InGaScSb3 (I4mm) was studied in MACE-MPA-0 (machine-learned potential) (remark: without LO-TO splitting), where its highest zone-center phonon frequency equals 217 cm-1.